Calculated properties

Cu$_{8}$Ti$_{3}$ in C2/m by r2SCAN -> density of electronic states g(E) within roughly 0.4 eV on either side of the Fermi level 0.599 states/eV per atom, spin polarization ratio near the Fermi energy 5.94 %, highest spin magnetic moment among all atomic sites 0.454 μB